Computed values

- gas-phase reaction Mo(MeCp)(CO)(NO) + Si(NH2)4 → MoH(NHSi(NH2)3)(MeCp)(CO)(NO), second reactant: a molecular model of an amino group; surface modeled: silicon nitride: PBE0-D3(BJ)//ωB97X-D3(BJ) (remark: not checked against measurements) activation enthalpy at 298 K relative to the separated reactants on the singlet surface -18.6 kJ mol⁻¹
- the gas-phase oxidative addition WCp2 + H2 → WH2Cp2: PBE0-D3(BJ)//ωB97X-D3(BJ) (remark: the same calculation in ωB97M-V missed its lab check on activation energies; strong spin-orbit coupling is left out) enthalpy of activation at 298 K (triplet pathway, from separated reactants) 63.0 kJ mol⁻¹
- gas-phase reaction RhHBr2 → RhBr + HBr: ωB97M(2)//PBE0-D3(BJ) (remark: not checked against measurements; the saddle lies below the separated products; the functionals disagree widely; a ground state's spin is unsure; the program warned about an electronic state; the products need a change of spin) enthalpy of activation at 298 K (one step) 110.2 kJ mol⁻¹
- metathesis reaction SiHCl3 + Al(CH3)3 → SiHCl2CH3 + Al(CH3)2Cl in the gas phase: r2SCAN-D4//ωB97X-D3(BJ) (remark: not checked against measurements) activation enthalpy at 298 K relative to the separated reactants on the singlet surface 53.4 kJ mol⁻¹
- the gas-phase reaction Si2H6 → SiH2 + SiH4: ωB97M(2)//ωB97M-V (remark: the same calculation in ωB97M-V missed its lab check; the saddle lies below the separated products) enthalpy of activation at 298 K (one step) 181.2 kJ mol⁻¹
- gas-phase silylation reaction SiCl4 + Si2H6 → SiH3SiCl3 + SiH3Cl: PW6B95-D3(BJ)//ωB97X-D3(BJ) (remark: not checked against measurements) activation enthalpy at 298 K relative to the separated reactants on the singlet surface 238.4 kJ mol⁻¹
- the gas-phase protolysis Ir(CH2CHCH2)(CO)3 + CH3OH → Ir(CH3O)(CO)3 + CH3CHCH2: PBE0-D3(BJ)//ωB97X-D3(BJ) (remark: the same calculation in ωB97M-V missed its lab check on activation energies) activation enthalpy at 298 K relative to the separated reactants on the singlet surface 66.9 kJ mol⁻¹
- gas-phase reaction NiCl2 + NH3 → NiCl(NH2) + HCl: PBE0-D3(BJ) (remark: not checked against measurements; the saddle lies below the separated products; the barrier from the reactants' complex may be much higher) one-step enthalpic barrier at 298 K, measured from the isolated reactants 64.6 kJ mol⁻¹, S(TS) − ΣS(separated reactants) at 298 K and 1 bar, one step -112 J/(mol K)
- gas-phase reaction AlCl3 + HF → AlFCl2 + HCl: r2SCAN-D4//PBE0-D3(BJ) (remark: not checked against measurements; the saddle lies below the separated products; the reactants first form a complex; the barrier from the reactants' complex may be much higher) one-step enthalpic barrier at 298 K, measured from the isolated reactants -56.7 kJ mol⁻¹
- gas-phase reaction MoH2Cp2 + Si(OH)4 → MoH2(OSi(OH)3)Cp + CpH, second reactant: a molecular model of a silanol, in a model with no Si-H; surface modeled: silica: PW6B95-D3(BJ)//ωB97X-D3(BJ) (remark: not checked against measurements; part of the path wasn't followed, so the barrier may be higher) activation enthalpy at 298 K relative to the separated reactants on the singlet surface 155.2 kJ mol⁻¹
- gas-phase oxidative addition of SiH2Cl2 to Mo(CO)5 to form Mo(SiH2Cl)Cl(CO)5: r2SCAN-D4//ωB97X-D3(BJ) (remark: the same calculation in ωB97M-V missed its lab check on activation energies) activation enthalpy at 298 K relative to the separated reactants on the singlet surface 13.3 kJ mol⁻¹
- gas-phase reaction Ga(OtBu)3 + H2O → Ga(OH)(OtBu)2 + tBuOH: ωB97M-V//PBE0-D3(BJ) (remark: not checked against measurements; the saddle lies below the separated products; the reactants first form a complex; the barrier from the reactants' complex may be much higher) one-step enthalpic barrier at 298 K, measured from the isolated reactants -35.6 kJ mol⁻¹, single-step Gibbs energy of the transition state relative to separated reactants at 298 K and 1 bar 9 kJ mol⁻¹, single-step Gibbs energy of the transition state relative to separated reactants at 500 K and 1 bar 40 kJ mol⁻¹, single-step Gibbs energy of the transition state relative to separated reactants at 700 K and 1 bar 70 kJ mol⁻¹